Computed values

compound & symmetry & method & result \\
\hline
YF$_{3}$ & P$\bar{3}$c1, No. 165 & r2SCAN & field gradient Vzz (Y) -3.41 ×10²¹ V/m²; field gradient's asymmetry (Y) 0.88 \\
Ti$_{2}$Pd$_{2}$Cu$_{2}$InAl & P$\bar{4}$m2, No. 115 & r2SCAN & field gradient Vzz (Pd) 2.74 ×10²¹ V/m²; field gradient's asymmetry (Pd) 0.51; quadrupole coupling size (Pd) 43.7 MHz; highest NQR line (Pd) 12.5 MHz; field gradient Vzz (Cu) 0.83 ×10²¹ V/m²; field gradient's asymmetry (Cu) 0.80 \\
LaMn2P2 & I4/mmm & r2SCAN & field gradient Vzz (La) 0.47 ×10²¹ V/m²; field gradient's asymmetry (La) 0.00; quadrupole coupling size (La) 2.34 MHz; highest NQR line (La) 0.502 MHz; field gradient Vzz (Mn) 2.21 ×10²¹ V/m²; field gradient's asymmetry (Mn) 0.00 \\
Rb$_{2}$YbTe$_{2}$ & Ibam, No. 72 & r2SCAN+rVV10 & field gradient Vzz (Rb) -2.86 ×10²¹ V/m²; field gradient's asymmetry (Rb) 0.04; quadrupole coupling size (Rb) 9.22 MHz; highest NQR line (Rb) 4.61 MHz; field gradient Vzz (Te) 2.11 ×10²¹ V/m²; field gradient's asymmetry (Te) 0.15 \\
HfNbMn & I4mm & r2SCAN & field gradient Vzz (Hf) -2.27 ×10²¹ V/m²; field gradient's asymmetry (Hf) 0.00; quadrupole coupling size (Hf) 185 MHz; highest NQR line (Hf) 39.7 MHz; field gradient Vzz (Nb) 4.68 ×10²¹ V/m²; field gradient's asymmetry (Nb) 0.00 \\
ScHf$_{4}$In$_{5}$ & P4/mmm, No. 123 & r2SCAN & field gradient Vzz (Sc) 1.17 ×10²¹ V/m²; field gradient's asymmetry (Sc) 0.00; quadrupole coupling size (Sc) 6.20 MHz; highest NQR line (Sc) 1.33 MHz \\
CaYCuZn & P4mm, No. 99 & r2SCAN & field gradient Vzz (Ca) -1.09 ×10²¹ V/m²; field gradient's asymmetry (Ca) 0.00; quadrupole coupling size (Ca) 1.08 MHz; highest NQR line (Ca) 0.231 MHz; field gradient Vzz (Y) 2.21 ×10²¹ V/m²; field gradient's asymmetry (Y) 0.00 \\
Mg(SCN)2·4H2O & P21/c & r2SCAN+rVV10 & field gradient Vzz (N) -3.97 ×10²¹ V/m²; field gradient's asymmetry (N) 0.19; quadrupole coupling size (N) 1.96 MHz; highest NQR line (N) 1.57 MHz; field gradient Vzz (Mg) 1.10 ×10²¹ V/m²; field gradient's asymmetry (Mg) 0.77 \\